Computed values

Task: estimate the r²SCAN result for an As dangling bond (backed by one Al, one Ga and one In) with added NH2 near the interface of Al2O3 on As-terminated In0.5Ga0.5As(001) (1.1 Å into the In0.5Ga0.5As from interface 1, the upper As-terminated (001) face of In0.5Ga0.5As against Al2O3) (remark: one site in one model; the passivant also bonds to other atoms; this method missed its lab check).
Answer: r(N-H) at charge 0 1.021 angstrom, harmonic N-H stretch wavenumber, charge state 0 3390 cm^-1, anharmonic nitrogen-hydrogen stretching wavenumber, charge 0 3212 cm^-1, harmonic N-D stretching-mode wavenumber in the 0 charge state 2477 cm^-1 and anharmonic fundamental N–²H stretch wavenumber, charge state 0 2382 cm^-1